First-principles data

r2SCAN+rVV10 gives a C atom (in C2F3O2; bonded to 2 O and C) of the adsorbed product of the step OH* + CF3COOH → O2CCF3* + H2O on hydroxylated monoclinic HfO2(-111), with 2.3 terminal OH and 2.3 bridging OH per nm² (coverage 0.76 per nm²) (remark: the product may have lower forms) a minimum C–O bond length of 1.24 Å, a C-O bond length (max) of 1.26 Å, a C–C bond length of 1.55 Å and a z coordinate relative to the highest non-hydrogen atom of the slab without adsorbate of 0.8 Å.